When GaTaO₄ in C2/m, no. 12 is calculated with DFT-r2SCAN, the LTC in the direction of easiest heat flow at 300 K from the phonon Boltzmann equation at the r2SCAN level is 11.42 W/m-K.